First-principles data

r²SCAN molecular dynamics gives one impact of a neutral 25 eV Xe atom on F-terminated Si(100)-(2×1) (one F per dimer atom) (incident along the normal, on a line that passes 1.31 Å from Si 2.5 Å below the top and 0.63 Å from Si 3.9 Å below the top, slab at 0 K, depths below the host's highest atom, negative above it) (remark: one trajectory, not a mean) a projectile nearest-neighbour distance after 67.5 fs of 2.96 Å, a projectile nearest-neighbour distance after 79.6 fs of 2.67 Å, a projectile nearest-neighbour distance after 96.1 fs of 2.29 Å, a projectile nearest-neighbour distance after 135.1 fs of 2.42 Å, a projectile nearest-neighbour distance after 297.1 fs of 2.59 Å and a projectile nearest-neighbour distance after 507.1 fs of 2.85 Å. r²SCAN molecular dynamics predicts that one impact of a neutral 50 eV Ar atom on reconstructed amorphous SiO2 with F (incident along the normal, on a line that passes 0.56 Å from F 1.4 Å below the top and 0.92 Å from Si 2.3 Å below the top, slab at 0 K, depths below the host's highest atom, negative above it) (remark: one trajectory, not a mean; a learned potential made the glass) has a projectile nearest-neighbour distance after 29.5 fs of 1.76 Å, a projectile nearest-neighbour distance after 41.8 fs of 2.09 Å, a projectile nearest-neighbour distance after 70.1 fs of 2.15 Å, a projectile nearest-neighbour distance after 119.4 fs of 2.78 Å, a projectile nearest-neighbour distance after 189.5 fs of 2.76 Å and a projectile nearest-neighbour distance after 251.9 fs of 2.55 Å.